Computed values

[BEEF-vdW] Ti4Co5Ag (110) in P4/mmm, no. 123, 4.2 Å thin film: vacuum work function = 4.19 eV
[GGA-PBEsol] Ru2Co in P-3m1, (0001) surface, 18.9 Å film: vacuum work function = 5.33 eV
[r²SCAN] MoCr2 (10-10) in P6_3/mmc, no. 194, 12.4 Å thin film: vacuum work function = 4.47 eV
[BLYP] Pd6Ga8Al (10-11) in R-3, no. 148, 11.7 Å thin film: vacuum work function = 3.89 eV